DFT results

1. bare Cu(111) surface, reaction [C6H5N]H* + SiH2(NEt2)2 → [C6H5N]SiH2(NEt2)* + HNEt2 (SiH2(NEt2)2 = bis(diethylamino)silane) at a full inhibitor layer of aniline (bound by aniline → C6H6N* + ½ H2; 5.4 per nm²), less one molecule per cell,, 1.48 nm² periodic slab, gas held at 10 Pa: transition-state theory on rev-vdW-DF2//r2SCAN+rVV10 (remark: not checked against measurements; a higher saddle may lie on the way; an unconfirmed saddle; with estimated vibrations) log10 of the first-order rate constant for reaction of the adsorbed species, in s⁻¹, at 250 °C -10.6
2. bare Ru(0001) surface, reaction [C2H3O2]* + Ru(acac)2(CO)2 → [C2H3O2]Ru(acac)2(CO)* + CO (Ru(acac)2(CO)2 = bis(acetylacetonato)dicarbonylruthenium) at a full inhibitor layer of acetic acid (bound by AcOH → C2H3O2* + ½ H2; 7.6 per nm²), less one molecule per cell,, cell footprint 1.57 nm²: r2SCAN+rVV10 (remark: not checked against measurements; an unconfirmed saddle; the top may be a constrained point on the way into the layer) energy of the transition state with respect to the separated reactants 2.16 eV, activation barrier from the adsorbed state 3.11 eV
3. bare TiN(100) slab, reaction [C2H3O2]* + Mo(CO)6 → [C2H3O2]Mo(CO)5* + CO at a full inhibitor layer of acetic acid (bound by AcOH → C2H3O2* + ½ H2; 5.6 per nm²), less one molecule per cell,, 1.78 nm² periodic slab, gas held at 10 Pa: transition-state theory on rev-vdW-DF2//r2SCAN+rVV10 (remark: not checked against measurements; an upper limit; other bonds change too; with estimated vibrations) log10(k_rev/s⁻¹) at 250 °C 9.6
4. bare W(110) surface, reaction [C6H6N]* + Hf(MeCp)2Me2 → Me* + [C6H6N]Hf(MeCp)2Me* (Hf(MeCp)2Me2 = dimethylbis(methylcyclopentadienyl)hafnium) at a full inhibitor layer of aniline (bound by aniline → C6H6N* + ½ H2; 2.7 per nm²), 1.48 nm² periodic slab, gas held at 10 Pa: transition-state theory on r2SCAN+rVV10 (remark: not checked against measurements; the product can fall back, so it assumes a further step that takes 1 s; with estimated vibrations) log10 of the net rate per site in s⁻¹ at 150 °C, ignoring competing reactions -2.2, log10 of the net rate per site in s⁻¹ at 250 °C, ignoring competing reactions -4.3, log10 of the net rate per site in s⁻¹ at 350 °C, ignoring competing reactions -6.2
5. amorphous HfO2 surface with 6.7 F atoms per nm², reaction Ru(tmm)(CO)3 → Ru(tmm)(CO)2* + CO (Ru(tmm)(CO)3 = tricarbonyl(trimethylenemethane)ruthenium) at a full inhibitor layer of aniline (bound by aniline → aniline*; 3.3 per nm²), cell footprint 1.19 nm²: ωB97M-V//r2SCAN+rVV10 (remark: not checked against measurements; one patch of a glass that a learned potential made; the slab has a lower form) reaction energy from the separated reactants to the adsorbed products 0.96 eV, overall reaction energy, separated reactants to separated products 1.14 eV
6. amorphous SiO2 surface with an OH density of 4.1 nm⁻², MoCl5 adsorbed on a full inhibitor layer of benzoic acid (bound by PhCOOH + OH* → C7H5O2* + H2O; 3.4 per nm²), less one molecule per cell,, cell footprint 1.45 nm²: HSE06-D3(BJ)//r2SCAN+rVV10 (remark: not checked against measurements; one patch of a glass that a learned potential made; the slab has a lower form) molecular adsorption energy (negative if bound) -1.42 eV